Computed values

r²SCAN on HSE06 geometries predicts that a vacancy of Ge next to interstitial H in diamond-cubic Ge in Fd-3m (at the measured lattice, charge -2, spin 1/2, about Cs symmetry, nucleus: Ge with 4 Ge at 2.46 to 2.52 Å, 4.47 Å from the atom with the most spin, mean of 2 alike) (remark: probably depends on the cell's size; sensitive to the k-mesh; the isotropic part lacks core polarization) has an isotropic ⁷³Ge hyperfine coupling a of -6.61 MHz and an axial ⁷³Ge hyperfine coupling b (A∥ = a + 2b) of -0.86 MHz.

PBEsol on HSE06 geometries gives Cr on Ge's site in rutile GeO2 in P42/mnm (charge 0, spin 1, about D2h symmetry, nucleus: Ge with 6 O at 1.88 to 1.92 Å, 3.43 Å from the atom with the most spin, mean of 4 alike) (remark: the isotropic part lacks core polarization) an isotropic ⁷³Ge hyperfine coupling a of -2.67 MHz and an axial ⁷³Ge hyperfine coupling b (A∥ = a + 2b) of -0.14 MHz.